[DFT-PBEsol] ordered Sr0.75Ca0.25O in Cmmm: direction-averaged hole mass m_h (harmonic mean) = 0.816 m0, Hill shear modulus = 62.95 GPa, Hill Young's modulus E_H = 155.5 GPa, Poisson's ratio (Hill) = 0.235, polycrystalline P-wave velocity = 6.202 km s⁻¹
[DFT-r2SCAN] SrGeSb2O8 in C2/m (remark: doubtful): direction-averaged hole mass m_h (harmonic mean) = 2.347 m0